{"compound": "BaRuGa3", "space_group": "Pm-3m", "method": "DFT-r2SCAN", "field gradient Vzz (Ba) [×10²¹ V/m²]": 0.00, "field gradient Vzz (Ru) [×10²¹ V/m²]": 0.00, "field gradient Vzz (Ga) [×10²¹ V/m²]": -20.3, "field gradient's asymmetry (Ga)": 0.00, "quadrupole coupling size (Ga) [MHz]": 83.8, "highest NQR line (Ga) [MHz]": 41.9}
{"compound": "NiCo8S8 pentlandite", "method": "DFT-r2SCAN", "field gradient Vzz (Ni) [×10²¹ V/m²]": 0.30, "field gradient's asymmetry (Ni)": 0.00, "quadrupole coupling size (Ni) [MHz]": 1.18, "highest NQR line (Ni) [MHz]": 0.592, "field gradient Vzz (Co) [×10²¹ V/m²]": -3.05, "field gradient's asymmetry (Co)": 0.21}